Simulation summary

AgS(111) slab (Fm-3m, no. 225) by DFT-r2SCAN -> surface formation energy 1.06 J m⁻²
Ba(OH)₂(100) slab (Pnma, no. 62) by r²SCAN+rVV10 -> valence band maximum below the vacuum level 5.06 eV
Th2SbO2 (I4/mmm) by DFT-r2SCAN -> D_calc 9.90 g/cm^3, signed distance to the hull of all other phases (positive above) 17 meV atom⁻¹, E_coh per atom 6.96 eV/atom, N(E_F) 0.07 per eV per atom
ErLuNi₂I (P6₃mc, no. 186) by DFT-r2SCAN -> average volume per atom 22.3 Å³/atom